Simulation summary

Within rev-vdW-DF2, the dissociation CH3CH(CH3)OH* → CH3CH(CH2)OH* + H* on the Mo(110) surface precovered with 1.1 toluene molecules per nm² (in-plane cell area 1.75 nm²) (remark: this method missed its lab check on clean surfaces' barriers; the clean surface's cell may differ in width) is found to have a coverage-induced shift of the transition-state energy from its clean-surface value, both relative to the gas phase of 0.20 eV.
Within rev-vdW-DF2, RhCl3(ads) → RhCl2(ads) + Cl(ads) on Si-terminated RhSi(011), MnP structure with axes b < a < c, at an Rh precoverage of 20.2 nm⁻² (in-plane cell area 1.58 nm²) (remark: this method missed its lab check on clean surfaces' barriers; the saddle is mainly another motion than the bond's breaking; the clean surface's value is doubtful) is found to have a coverage-induced shift of the transition-state energy from its clean-surface value, both relative to the gas phase of -1.61 eV.
Within optB88-vdW//rev-vdW-DF2, the surface reaction Al(CH3)2Cl* → Al(CH3)2* + Cl* on aluminum-terminated RuAl(100) precovered with 6.5 CH3/nm² (in-plane cell area 1.07 nm²) (remark: the same calculation in rev-vdW-DF2 missed its lab check on clean surfaces' barriers; the saddle has no imaginary mode on a rigid slab; the layer rearranges into a higher form than its reference, and a lower one may exist; it binds differently on the clean surface) is found to have a coverage-induced shift of the transition-state energy from its clean-surface value, both relative to the gas phase of 1.87 eV.
the reaction Rh(acac)(cod)* → Rh(acac)* + cod* on Rh(211) precovered with 5.6 Al per nm² (1.78 nm² cell, acac: acetylacetonate, cod: 1,5-cyclooctadiene) was studied in r2SCAN+rVV10//rev-vdW-DF2 (remark: the same calculation in rev-vdW-DF2 missed its lab check on clean surfaces' barriers; the clean surface was searched harder than the layer; the slab's lower magnetic state isn't used), where its coverage-induced shift of the transition-state energy from its clean-surface value, both relative to the gas phase equals 0.85 eV.